Calculated properties

LiGe$_{2}$SbO$_{6}$ [#15]; HSE06; computed band gap: 4.06 eV
Sn$_{2}$SeBr$_{2}$ [#166]; a calculation of effective masses (r²SCAN on HSE06+D3's structure, without spin-orbit coupling); mean hole mass: 0.41 mₑ; density-of-states mass of the electrons: 0.33 mₑ; electron mass in the lightest direction: 0.23 mₑ; electron mass in the heaviest direction: 0.84 mₑ; electrons' distance to the next band at their edge: 1.27 eV; density-of-states mass of the holes: 0.39 mₑ
CaPbCl$_{4}$ [#123]; r2SCAN; electronic permittivity: 3.66
Cs$_{2}$VO$_{3}$F [#8]; HSE06; computed least direct gap: 5.40 eV
Al$_{2}$VO$_{4}$(PO$_{4}$) [#1]; PBEsol; density: 2.41 g/cm³
CsRh$_{2}$S$_{2}$ [#139]; r2SCAN (remark: the magnetic order is undecided); net magnetic moment: 0.28 μB per atom
In$_{2}$Se$_{3}$ (diindium triselenide) [#12], temperature: 300; r2SCAN; lattice thermal conductivity in its best direction at 300 K by the Boltzmann equation in r2SCAN: 1.93 W/(m K); lattice thermal conductivity in its worst direction at 300 K by the Boltzmann equation in r2SCAN: 0.42 W/(m K); ratio of the best direction's lattice thermal conductivity to the worst's at 300 K by the Boltzmann equation in r2SCAN: 4.58; mean lattice thermal conductivity with one isotope of each element at 300 K by the Boltzmann equation in r2SCAN: 1.02 W/(m K); mean width of the phonons, as a share of their frequency, at 300 K by the Boltzmann equation in r2SCAN: 4.8 %; share of the lattice thermal conductivity that is tunnelling between modes at 300 K by the Boltzmann equation in r2SCAN: 16 %
Ba$_{3}$Au [#71]; linear response in PBEsol; electron-phonon coupling λ: 0.29
AuBI4 [P-42c], temperature: 300, bands: hse06, carriers: holes, doping: 19; strained cells' levels (r²SCAN, without spin-orbit coupling); holes' deformation potential: 2.4 eV
MgGa$_{2}$As$_{2}$Se$_{4}$ [#164]; optB86b-vdW; density: 4.72 g/cm³
ZrBrCl [#12]; r2SCAN; mean electron effective mass: 1.04 electron masses
Ti$_{4}$Mo$_{2}$ZnGe [#160]; r2SCAN; formation energy: -0.08 eV per atom